DFT results

Cs6OBr4 (R-3c)
functional: r2SCAN
atomic volume: 43.5 Å3/atom

PtPS(100) surface (Pbcn)
functional: HSE06, as a correction to r2SCAN+rVV10
ionization energy (HSE06): 6.10 eV
electron affinity χ calculated with HSE06: 3.71 eV

Ti₄WC₅ (R3̄m)
functional: r2SCAN
ρ_calc: 7.11 g/cm^3
ΔE vs. competing phases: 48 meV atom⁻¹
cohesive energy of the solid: 7.27 eV atom⁻¹
total density of states (TDOS) at E_F: 0.20 per eV per atom

NiAl2 (Fm-3m)
functional: r2SCAN
modulus of elasticity in shear: 58 GPa
modulus of elasticity: 151 GPa

tetragonal STO
functional: r2SCAN
ρ_calc: 5.12 g/cm^3
ΔE vs. competing phases: -46 meV atom⁻¹
cohesive energy of the solid: 6.44 eV atom⁻¹
measured: SrTiO3 (Pm-3m): density 5.13 g/cm³ (synthetic)

CuMnInSe₃ (Cm), neutral missing Se atom, at the Se-rich extreme
functional: r2SCAN+rVV10
defect formation energy: 2.55 eV

CaPbTi₂O₆ (Amm2)
functional: r2SCAN+U
formation energy from the elements: -2.99 eV atom⁻¹

Pd5Sn7 (C2), (001) surface
functional: the study of adsorption in HSE06+D4 (starting from r2SCAN's structures)
energy change on hydrogen adsorption using the HSE06 hybrid functional with Grimme's D4 dispersion: 0.03 eV
HSE06-D4 adsorption energy of CO: -0.96 eV
difference in adsorption energies (H minus CO) at the HSE06-D4 level: 0.99 eV